Calculated properties

When the Mg_{Si}-Ti_{Si} associate in 4H-silicon carbide (4H polytype, charge 0, C1 symmetry, local vibrational mode: the 2nd highest of 4, mostly of atoms other than the defect's Mg, in a phonon gap) is calculated with r2SCAN (remark: the ground state's spin is unsure), the fraction of the mode's kinetic energy on a C atom 2.12 Å from the defect's Mg atom (larger fraction of 2 such atoms) is 0.49, the kinetic energy fraction of the mode localized on the smaller contributor of the 2 C neighbors at 2.12 Å from the defect Mg is 0.09, the squared amplitude of the normalized mass-weighted eigenvector on a nearby Si atom (larger value of 2 such atoms) is 0.07, the mode kinetic energy fraction on the smaller contributor of 2 nearby Si atoms is 0.06 and the mode kinetic energy fraction on the defect Mg is 0.02.